UAsTe [#129], neutral uranium vacancy, 24-atom supercell, elemental reference states by r²SCAN (remark: doubtful: it includes the strain energy of another functional's geometry) => ΔE$_f$ 3.63 eV
RhPd$_8$ [#139], neutral palladium vacancy (next to 11 Pd and 1 Rh), 27-atom host supercell, Rh-rich regime by r²SCAN => ΔE$_f$ 1.38 eV
MgCd$_2$Hg$_2$S$_5$ [#44], neutral sulfur interstitial, 30-atom supercell, elemental reference states by r2SCAN+D4 (remark: doubtful: it includes the strain energy of another functional's geometry) => ΔE$_f$ 1.18 eV
Rb2CaZn2S4 [C2/m], neutral Rb interstitial, 36-atom cell, from the pure elements by PET-OMat-S (machine-learned potential) => ΔE$_f$ 1.27 eV